Calculated properties

Compound  Space group  System  measured  Method  Remark  Result
GeSi5  Imm2  -  -  DFT-PBEsol  -  V/N 20.5 Å^3/atom
CoFe2  Cmmm  -  -  EAM (force field)  -  V/N 11.5 Å^3/atom
As4Se4BrClI2  -  2D sheet, uniaxial ε = +2.25% along the shortest lattice translation  -  TPSS  doubtful: the k-points may have missed a band edge, or a crossing of bands  electron band mass 0.24 m_e
elpasolite Cs2LiLaCl6  Fm-3m  -  a = 10.724 Å (elpasolite (cubic K2NaAlF6 type), powder X-ray diffraction); Cs2LiLaCl6 (elpasolite, Fm-3m): density = 3.3 g/cm³ (single crystal, Ce-doped)  DFT-PBE  -  a-axis lattice constant 10.85 angstrom; theoretical density 3.249 g/cm3; mean nearest-neighbour (NN) spacing 2.894 angstrom; minimum first-shell distance around La 2.782 angstrom; longest La–neighbour distance in the first coordination sphere 2.782 angstrom